Calculations on ordered PbTe0.5Se0.5 in R-3m, no. 166 with r2SCAN+rVV10 yield an E_form of -0.57 eV/atom.
Calculations on SrHfSe3 (strontium hafnium selenide) in P6_3/mmc, no. 194 with r2SCAN+rVV10 yield a ρ_calc of 6.17 g/cc, an energy relative to competing phases of 176 meV atom⁻¹, an energy of cohesion of 5.05 eV/atom and a DOS(E_F) of 0.03 per eV per atom.
Calculations on Ca2Pr3As4Br in R-3m, no. 166 with r2SCAN+rVV10 yield a ρ_calc of 5.25 g/cc and an energy relative to competing phases of 14 meV atom⁻¹.
With DD-RSH-CAM with spin-orbit coupling, we obtain for MgBe4TeSe4 in I-4, no. 82 a computed E_g of 3.65 eV.